Relaxed structures from a DFT study of Sn on Zn's site in ZnS (F-43m)

They can include metastable forms, forms that only their symmetry keeps from distorting, and reference structures, such as a clean host or a free molecule. Many lattices were held, and may come from another functional. Learned potentials proposed many of the starting structures, and made any amorphous part.

A supercell with the defect (108 S, 1 Sn and 107 Zn atoms), relaxed in r2SCAN:
216
Lattice="0 16.1704 0 -16.1704 0 0 0 0 16.1704" pbc="T T T"
Zn -8.09 2.696 0.002
Zn -2.805 2.788 0.017
Zn -10.749 5.421 -0.001
Zn -5.433 5.431 0.011
Zn -0.007 5.382 0.007
Zn -13.474 8.081 0.002
Zn -8.07 8.1 0.007
Zn -2.696 8.082 0
Zn -10.739 10.737 0.011
Zn -13.382 13.364 0.016
Zn -8.088 13.475 0
Zn -10.788 16.164 0.007
Zn -13.427 2.743 0.05
S -9.438 1.347 1.349
S -14.824 6.733 1.349
S -6.726 9.444 1.35
S -1.345 9.431 1.345
S -4.031 12.139 1.336
S -6.739 14.826 1.345
S -1.342 14.828 1.342
S -4.061 1.358 1.353
S -6.748 4.048 1.353
S -1.36 4.043 1.361
S -12.074 4.096 1.369
S -4.048 6.746 1.353
S -9.413 6.757 1.355
S -12.122 9.422 1.353
S -14.813 12.109 1.353
S -9.425 12.122 1.353
S -12.129 14.81 1.36
S -14.599 1.573 1.678
Zn -8.088 0 2.696
Zn -2.687 0.024 2.687
Zn -10.763 2.705 2.712
Zn -5.408 2.703 2.709
Zn -13.465 5.408 2.712
Zn -8.083 5.4 2.706
Zn -2.706 5.402 2.706
Zn -10.77 8.088 2.706
Zn -5.385 8.099 2.701
Zn 0 8.082 2.696
Zn -13.467 10.763 2.708
Zn -8.071 10.785 2.701
Zn -2.684 10.792 2.684
Zn -16.146 13.484 2.687
Zn -10.769 13.465 2.706
Zn -5.378 13.486 2.684
Zn -0.017 2.791 2.808
Zn -13.381 16.155 2.806
S -6.745 1.348 4.048
S -4.048 4.046 4.048
S -6.732 6.748 4.044
S -1.353 6.746 4.049
S -14.823 9.426 4.048
S -9.422 9.439 4.044
S -4.035 9.448 4.035
S -12.125 12.123 4.048
S -6.722 12.135 4.035
S -1.336 12.139 4.031
S -9.425 14.817 4.048
S -4.031 14.835 4.031
S -12.053 1.362 4.117
S -1.353 1.358 4.061
S -14.808 4.118 4.117
S -9.421 4.055 4.055
S -12.116 6.75 4.055
S -14.813 14.818 4.061
Zn -16.164 0.007 5.399
Zn -5.382 0.003 5.383
Zn -13.463 2.707 5.406
Zn -8.083 2.701 5.399
Zn -2.709 2.703 5.408
Zn -10.775 5.396 5.401
Zn -5.393 5.4 5.393
Zn -0.011 5.432 5.434
Zn -13.469 8.088 5.399
Zn -8.081 8.089 5.393
Zn -2.701 8.099 5.385
Zn -16.168 10.788 5.383
Zn -10.771 10.778 5.392
Zn -5.384 10.786 5.384
Zn -13.468 13.462 5.408
Zn -8.071 13.47 5.385
Zn -2.684 13.486 5.378
Zn -10.738 16.159 5.434
S -4.048 1.348 6.745
S -14.818 1.352 6.742
S -1.353 4.048 6.748
S -6.738 4.052 6.738
S -9.427 6.743 6.741
S -4.044 6.748 6.732
S -12.118 9.433 6.738
S -6.731 9.439 6.731
S -1.35 9.444 6.726
S -14.823 12.123 6.745
S -9.422 12.127 6.732
S -4.035 12.135 6.722
S -12.122 14.817 6.748
S -6.726 14.821 6.726
S -1.345 14.826 6.739
S -9.415 1.357 6.76
S -12.118 4.052 6.752
S -14.813 6.755 6.76
Zn -2.696 0 8.088
Zn -10.783 2.698 8.097
Zn -5.399 2.701 8.083
Zn -0.002 2.696 8.09
Zn -13.472 5.388 8.097
Zn -8.089 5.392 8.089
Zn -2.706 5.4 8.083
Zn -10.779 8.081 8.089
Zn -5.393 8.089 8.081
Zn -0.008 8.1 8.07
Zn -13.47 10.771 8.083
Zn -8.081 10.777 8.081
Zn -2.701 10.785 8.071
Zn -10.77 13.464 8.083
Zn -5.385 13.469 8.071
Zn 0 13.475 8.088
Zn -13.474 16.168 8.09
Zn -8.07 16.163 8.07
S -12.132 1.349 9.439
S -1.349 1.346 9.438
S -6.76 1.357 9.416
S -14.822 4.038 9.439
S -9.437 4.047 9.438
S -4.055 4.054 9.421
S -12.123 6.733 9.438
S -6.74 6.743 9.427
S -1.355 6.757 9.414
S -14.813 9.41 9.416
S -9.427 9.43 9.427
S -4.044 9.439 9.422
S -12.116 12.115 9.421
S -6.732 12.126 9.422
S -1.353 12.122 9.424
S -14.824 14.821 9.438
S -9.413 14.815 9.413
S -4.049 14.818 9.424
Zn -10.749 0.001 10.749
Zn -0.011 10.736 10.738
Zn -5.433 16.159 10.739
Zn -13.491 2.679 10.8
Zn -8.097 2.698 10.783
Zn -2.712 2.704 10.764
Zn -10.79 5.38 10.791
Zn -5.401 5.395 10.775
Zn 0.001 5.42 10.75
Zn -13.472 8.073 10.783
Zn -8.089 8.081 10.779
Zn -2.707 8.087 10.77
Zn -10.775 10.77 10.775
Zn -5.393 10.778 10.771
Zn -13.465 13.458 10.763
Zn -8.083 13.464 10.77
Zn -2.706 13.464 10.768
Zn -0.006 16.164 10.788
S -9.439 1.349 12.132
S -4.116 1.361 12.055
S -12.139 4.032 12.139
S -6.751 4.052 12.119
S -1.368 4.095 12.076
S -14.822 6.732 12.132
S -9.437 6.733 12.123
S -4.055 6.749 12.116
S -12.118 9.419 12.118
S -6.738 9.432 12.118
S -1.353 9.422 12.122
S -14.808 12.053 12.053
S -9.421 12.115 12.116
S -4.048 12.122 12.125
S -12.074 14.802 12.074
S -6.748 14.817 12.122
S -1.361 14.809 12.127
S -14.838 1.331 12.159
Zn -0.049 2.742 13.428
Zn -0.017 13.363 13.38
Zn -13.427 16.12 13.427
Zn -2.805 16.153 13.382
Zn -10.8 2.679 13.492
Zn -5.405 2.707 13.464
Zn -13.491 5.37 13.492
Zn -8.097 5.387 13.472
Zn -2.712 5.407 13.466
Zn -10.783 8.073 13.472
Zn -5.399 8.087 13.47
Zn -0.002 8.08 13.474
Zn -13.464 10.765 13.463
Zn -8.083 10.771 13.469
Zn -2.709 10.762 13.467
Zn -10.763 13.458 13.465
Zn -5.408 13.462 13.467
Zn -8.09 16.168 13.474
S -1.673 1.568 14.602
S -14.6 14.494 14.598
S -12.16 1.332 14.839
S -6.742 1.352 14.818
S -14.839 4.011 14.839
S -9.439 4.038 14.822
S -4.116 4.116 14.809
S -12.132 6.732 14.822
S -1.349 6.732 14.824
S -6.76 6.754 14.813
S -14.818 9.429 14.818
S -9.416 9.41 14.813
S -4.048 9.426 14.823
S -12.054 12.054 14.808
S -6.745 12.122 14.823
S -1.353 12.109 14.812
S -9.438 14.822 14.824
S -4.061 14.817 14.813
Sn -15.957 0.209 15.962
Zn -2.687 13.483 16.146
Zn -5.399 0.006 16.164
Zn -16.164 10.772 16.164
Zn -5.383 10.788 16.167
